Simulation summary

| Crystal | Method | d(W–O) of the new bond in the first product [Å] | Mayer bond index for the W-O bond formed in the first product | Hirshfeld charge q(W) in the first product [e] | H-F distance (new bond, second product) [Å] | H-F Mayer BO (bond formed, product 2) |
|---|---|---|---|---|---|---|
| gas-phase conversion of WO(CH3O)F3 to WO(CH3O)2F2 via protonolysis by CH3OH with release of HF | ωB97X-D3(BJ) | 1.86 | 1.12 | 0.92 | 0.93 | 0.97 |